First-principles data

formula & space group & system & method & remark & result \\
\hline
Mg4IrCu2 & - & thin (0001)-oriented layer, roughly 14 angstroms thick, using the ordered phase's crystallographic axes & vdW-DF-cx & - & E_vac − E_F 3.46 eV \\
Ga2Al3Sb5 & I-4m2 & (100) surface, 8.7 Å film & HSE06 & - & mean nearest-neighbour distance 2.650 angstrom; z_max − z_min of the slab's atomic positions 7.132 angstrom; shortest interatomic contact 2.632 angstrom \\
inverse Heusler Mn2CoGe & No. 216 & - & MACE-MPA-0 (machine-learned potential) & - & formation energy per atom -0.17 eV per atom \\
orthorhombic YMn2PN & No. 63 & - & r2SCAN & - & lattice parameter along the a axis 3.506 angstrom; cell length b 11.08 angstrom; c lattice constant 6.904 angstrom; ρ_calc 6.039 g/cc; mean nearest-neighbour distance 2.117 angstrom; shortest interatomic contact 1.924 angstrom \\
tetragonal LiSrBi & No. 129 & (100) facet, 7.2 Å thick film & PBEsol+D3(BJ) & - & ionisation energy 3.00 eV \\
monoclinic Sn2AsSe2 & No. 12 & - & rev-vdW-DF2 & - & volume per atom 25.4 Å^3/atom \\
Cr4Ni & Fmmm & (010) surface, 7.7 Å film & optB86b-vdW & doubtful: it includes the strain energy of another functional's geometry & E_surf 3.28 J m⁻² \\
tetragonal TaPd6Al & No. 123 & - & PET-OMat-S (machine-learned potential) & - & volume per atom 15.2 Å^3/atom \\
hexagonal CrIr & No. 187 & (11-20) facet, 12.0 Å thick film & r2SCAN & doubtful: the cells may be in different spin or electronic states, so their differences needn't come from the stated change & E_vac − E_F 4.69 eV \\
tetragonal Mg2Y3Sc & No. 123 & (101) facet, 7.0 Å thick film & r2SCAN+SOC & doubtful: it includes the strain energy of another functional's geometry & E_surf 1.05 J m⁻² \\
HfIn2 & - & (001) film, about 13 Å thick, with Zn for the outermost In & PBEsol & - & E_vac − E_F 4.02 eV \\
cubic RhZnSb & No. 216 & (110) facet, 4.3 Å thick film & r2SCAN+D3(BJ) & doubtful & DOS near E_F (about ±0.2 eV) 0.701 states/eV per atom \\